- AlSc2N3 (space group I4/mmm), +2.25% uniaxial strain along [001]: GAM energy relative to the unstrained cell 3.720 meV/atom, uniaxial stress, positive in tension 4.998 GPa
- W4S3Se5 (space group P3m1), +2.4% biaxial strain in the (0001) plane: rVV10 energy relative to the unstrained cell 15.96 meV/atom, mean in-plane stress, positive in tension 5.056 GPa
- tetragonal lead(II) titanate, +1.2% shear strain between [100] and [001]: DFT (LDA) (remark: doubtful: it relaxed to a cell whose proportions differ from the given one's by over 8%) energy relative to the unstrained cell 0.335 meV/atom, shear stress 0.781 GPa
- Ga2In2AsSb3 (space group Pmm2), -1% biaxial strain in the (100) plane: DFT (PBEsol) energy relative to the unstrained cell 1.845 meV/atom, mean in-plane stress, positive in tension -0.986 GPa
- 211 MAX phase AlTa2C, -3% biaxial strain in the (11-20) plane: PET-MAD-S 1.6 (machine-learned potential) energy relative to the unstrained cell 24.47 meV/atom, mean in-plane stress, positive in tension -9.926 GPa
- Mg6ZnO7 (space group I4/mmm), +2.4% biaxial strain in the (110) plane, other dimensions held: rigid-ion Morse (force field) energy relative to the unstrained cell 12.42 meV/atom, mean in-plane stress, positive in tension 8.125 GPa
- rock-salt ZnO (space group Fm-3m), +1.5% uniaxial strain along [001], other dimensions held: PET-MAD-S 1.6 (machine-learned potential) energy relative to the unstrained cell 1.615 meV/atom, uniaxial stress, positive in tension 3.423 GPa
- IrKS2 (space group R3m), -1.5% uniaxial strain along [0001]: DFT (r2SCAN) energy relative to the unstrained cell 1.284 meV/atom, uniaxial stress, positive in tension -1.366 GPa
- chalcopyrite copper thiogallate (space group I-42d), -0.75% biaxial strain in the (001) plane: DFT (r2SCAN) energy relative to the unstrained cell 0.678 meV/atom, mean in-plane stress, positive in tension -0.791 GPa
- MgTe (space group F-43m), -2.4% uniaxial strain along [001]: DFT (LDA) energy relative to the unstrained cell 1.133 meV/atom, uniaxial stress, positive in tension -0.444 GPa
- sulfurous anhydride (SO2) (space group P212121), +3% shear strain between [001] and [010]: r2SCAN+D4 energy relative to the unstrained cell 0.431 meV/atom, shear stress 0.268 GPa
- Sn8RhRu3 (space group P422), -1% biaxial strain in the (100) plane: MACE-MPA-0 (machine-learned potential) energy relative to the unstrained cell 2.750 meV/atom, mean in-plane stress, positive in tension -2.247 GPa
- molybdenum dinitride (MoN2) (space group P-6m2), +2.25% biaxial strain in the (0001) plane, other dimensions held: DFT (PBEsol) energy relative to the unstrained cell 20.46 meV/atom, mean in-plane stress, positive in tension 15.04 GPa
- BiNaK2 (space group P63/mmc), -1% biaxial strain in the (0001) plane: DFT (r2SCAN) energy relative to the unstrained cell 0.924 meV/atom, mean in-plane stress, positive in tension -0.380 GPa
- WMo3S8 (space group P-6m2), +1.12% shear strain between [1-100] and [0001]: PET-OMAD-S+D3(BJ) (machine-learned potential) energy relative to the unstrained cell 0.160 meV/atom, shear stress 0.286 GPa
- α-SnS (space group Pnma), +2% biaxial strain in the (100) plane, other dimensions held: PET-OMAD-S (machine-learned potential) (remark: doubtful: it relaxed to a cell whose proportions differ from the given one's by over 8%) energy relative to the unstrained cell 5.555 meV/atom, mean in-plane stress, positive in tension 1.772 GPa
- CdCu2SiSe4 (space group Pmn21), +6.75% shear strain between [100] and [001]: PET-OMat-S (machine-learned potential) energy relative to the unstrained cell 6.989 meV/atom, shear stress 1.420 GPa
- Zn2Cu4Y (space group I4/mmm), +2.25% biaxial strain in the (001) plane: SevenNet-0 (machine-learned potential) energy relative to the unstrained cell 7.641 meV/atom, mean in-plane stress, positive in tension 3.495 GPa
- hexagonal SnNi3, +0.8% biaxial strain in the (0001) plane: PET-OMAD-S (machine-learned potential) energy relative to the unstrained cell 1.416 meV/atom, mean in-plane stress, positive in tension 2.255 GPa
- AlGaB2N4 (space group Pm), -3% biaxial strain in the (010) plane: r2SCAN-L energy relative to the unstrained cell 32.45 meV/atom, mean in-plane stress, positive in tension -21.27 GPa
- lead diselenide (PbSe2) (space group I4/mcm), +1.5% uniaxial strain along [100]: PET-OMAD-S (machine-learned potential) energy relative to the unstrained cell 0.703 meV/atom, uniaxial stress, positive in tension 0.538 GPa
- Zn5CdS4Se2 (space group P3m1), +3.38% shear strain between [11-20] and [1-100]: r2SCAN+D4 energy relative to the unstrained cell 2.175 meV/atom, shear stress 0.972 GPa
- Al4SrS7 (space group C2/c), -1% uniaxial strain along [010]: DFT (r2SCAN) energy relative to the unstrained cell 0.474 meV/atom, uniaxial stress, positive in tension -0.620 GPa
- Al2GaN3 (space group I4/mmm), -0.8% biaxial strain in the (001) plane: DFT (r2SCAN) energy relative to the unstrained cell 1.656 meV/atom, mean in-plane stress, positive in tension -3.841 GPa
- Pt2BaAs (space group I-42d), -1% uniaxial strain along [110]: DFT (PBEsol) energy relative to the unstrained cell 0.267 meV/atom, uniaxial stress, positive in tension -0.312 GPa
- cubic ceric oxide, +1% biaxial strain in the (111) plane: PET-OMat-S+D3(BJ) (machine-learned potential) energy relative to the unstrained cell 1.836 meV/atom, mean in-plane stress, positive in tension 2.163 GPa
- GaInSc2N4 (space group Amm2), -2.4% uniaxial strain along [100]: PET-OMat-S (machine-learned potential) energy relative to the unstrained cell 4.349 meV/atom, uniaxial stress, positive in tension -4.167 GPa
- 1T-titanium disulphide, -1% uniaxial strain along [11-20]: HSE06+D3(BJ) energy relative to the unstrained cell 0.950 meV/atom, uniaxial stress, positive in tension -1.707 GPa
- Ag2Rb2SeTe (space group P-6m2), -3% biaxial strain in the (10-10) plane: DFT (r2SCAN) energy relative to the unstrained cell 9.461 meV/atom, mean in-plane stress, positive in tension -1.643 GPa
- GaAgMg2Te4 (space group I-42m), +3% uniaxial strain along [001]: DFT (LDA) energy relative to the unstrained cell 2.378 meV/atom, uniaxial stress, positive in tension 0.875 GPa
- CuNa2As (space group Cmcm), -1% uniaxial strain along [001]: SevenNet-l3i5 (machine-learned potential) energy relative to the unstrained cell 0.246 meV/atom, uniaxial stress, positive in tension -0.370 GPa
- rubidium hexafluorotantalate(V) (RbTaF6) (space group Fm-3m), +3% uniaxial strain along [111]: DFT (PBEsol) energy relative to the unstrained cell 0.302 meV/atom, uniaxial stress, positive in tension 0.130 GPa